We ran DFT-PBEsol on FeCo₆Ga₅ (space group Cmmm) and found that its longitudinal acoustic velocity (polycrystalline average) is 5.665 km s⁻¹, its polycrystalline transverse sound velocity is 2.740 km s⁻¹ and its Debye temperature ΘD from the average sound velocity is 407.7 K.
We ran DFT (LDA) on CaCuIn₂ (space group Cmcm) and found that its formation energy from the elements is -0.38 eV per atom.
We ran DFT-PBEsol on the (110) orthorhombic LaTaO₄ surface (3.8 Å film) and found that its CBM depth below vacuum is 1.72 eV.
We ran DFT-HSE06 on the (001) surface of MnSe2O5 (space group C2/c) (12.7 Å film) and found that its avg. NN distance rNN is 1.736 Å, its extent of the slab's atomic coordinates along the surface normal is 12.04 Å and its min. internuclear distance is 1.646 Å.
When the (101̄0) Mo₂C surface (space group P3̄1m) (18.0 Å film) is calculated with optPBE-vdW, the calculated VBM–CBM gap is 0.00 eV. Experiment gives bulk Mo2C (phase not stated) a band gap of 0 eV (a metal, no gap).
We ran mBEEF on a neutral Te vacancy (site 5 of 6) in Cd8SSeTe6 (space group Cm) (32-atom cell, from the pure elements) (remark: doubtful: it includes the strain energy of another functional's geometry) and found that its defect formation energy is 2.70 eV.
When LiAgHgBr₄ (space group I4̄) is calculated with DFT-HSE06, the crystallographic density Dx is 4.700 g/cm^3, the avg. NN distance rNN is 2.582 Å, the length of lattice vector a is 6.162 Å, the unit-cell edge length c is 11.82 Å, the mean Li–neighbor distance (4 nearest neighbors) is 2.539 Å and the mean Ag–neighbor distance (4 nearest neighbors) is 2.724 Å.
When Hf4TiW (space group Amm2) is calculated with HISS, the calculated VBM–CBM gap is 0.00 eV.